DFT results

Calculations on Li2SiTe3 [Imm2] with r2SCAN meta-GGA yield an enthalpy of formation of -0.6 eV per atom.

Calculations on Pb2CdI6 [P-31m] with r2SCAN+rVV10 yield an enthalpy of formation of -1.0 eV per atom.

Calculations on LiMgPdPb [F4̄3m, No. 216] with AM05 yield an enthalpy of formation of -0.4 eV per atom.

Calculations on NiIn₄ [Im3̄m, No. 229] with PET-OMat-S (machine-learned potential) yield an enthalpy of formation of 0.0 eV per atom.

Calculations on TiWV₂C₄ [C2/m, No. 12] with HSE06 hybrid DFT yield an enthalpy of formation of -0.5 eV per atom.

With r2SCAN meta-GGA, we obtain for Sr2PtNi3 [R-3m] an enthalpy of formation of -0.2 eV per atom.

Calculations on Sc2Hf3N4 [P-3m1] with PET-OMat-S (machine-learned potential) yield an enthalpy of formation of -1.7 eV per atom.

Calculations on SrCaFeH₆ [F4̄3m, No. 216] with MACE-MPA-0 (machine-learned potential) yield an enthalpy of formation of -0.6 eV per atom.